Within B1WC, a Sb-on-Se substitution (site 3 of 3) in Sn2ZrSe6 [P-3m1] (1 out of 24) (remark: doubtful) is found to have a net spin magnetic moment per cell of 1 Bohr magnetons and a largest local magnetic moment (spin contribution) of 0.325 Bohr magnetons. A Br-on-B substitution (3-fold site) in Ti3B4 [Immm] (5% Br-doped) was studied in OFR2, where its mean density of states in a window of roughly ±0.4 eV centred on EF equals 0.317 states/eV per atom. Within LDA, Mn2Fe3Al4 [P-3m1] (remark: doubtful: it includes the strain energy of another functional's geometry) is found to have an enthalpy of formation of -0.25 eV atom⁻¹. The (11-20) face of Al4NP3 [R3m] (d_slab = 3.7 Å) was studied in HSE06, where its calculated energy gap equals 3.07 eV. Within HISS, Au substituting for Ge in Ge2N2O [Cmc21] (1 in 12) (remark: doubtful: the cell isn't fully relaxed) is found to have a calculated widest band gap in the vicinity of the Fermi level of 2.599 eV, a calculated occupied-unoccupied gap of 2.599 eV, a net spin magnetic moment per cell of 1 Bohr magnetons and a largest local magnetic moment (spin contribution) of 0.637 Bohr magnetons. Within SG4, a neutral La-on-Au antisite (5-fold site) in Au2LaGe2 [P4/nmm] (pure-element reservoirs, 30-atom supercell) (remark: doubtful: it includes the strain energy of another functional's geometry) is found to have a formation energy of 1.82 eV. In6Pd2Rh [P-3m1] was studied in PET-MAD-S 1.6 (machine-learned potential), where its modulus of rigidity (Hill average) equals 19.24 GPa, its Hill-averaged Young's modulus equals 53.81 GPa, its elastic tensor component C11 equals 114.5 GPa, its elastic tensor component C12 equals 75.20 GPa, its elastic tensor component C13 equals 75.92 GPa and its elastic tensor component C33 equals 112.5 GPa. Within LDA, Cr4W2GeSi [P4/mmm] is found to have a mean density of states in a window of roughly ±0.4 eV centred on EF of 1.082 states/eV per atom, a spin polarization ratio near the Fermi energy of -8.47 % and a largest local magnetic moment (spin contribution) of 0.532 Bohr magnetons.